1. monoclinic ordered GeSe₀.₅Te₀.₅ (P2₁/m), [100], [010] shear strain component = +1.12%: rev-vdW-DF2 energy relative to the unstrained cell 0.534 meV/atom, shear stress 0.595 GPa